| compound | case | functional | remark | percentage contribution of bromine to the conduction band minimum (CBM) [%] | conduction-band-edge spin splitting ΔEc (minority − majority) [eV] |
|---|---|---|---|---|---|
| S-site-doped 2H-WS2 (P63/mmc) with an atomic ratio Br/(S + Br) of 2.08% (7.7×10²⁰ cm⁻³) | bulk layered material, ordered neutral dopants, lattice constants fixed at pristine r2SCAN+rVV10 values, SOC neglected | LAK on r2SCAN+rVV10 geometries | not checked against measurements; its carriers are neither clearly free nor bound | 1.8 | 0.047 |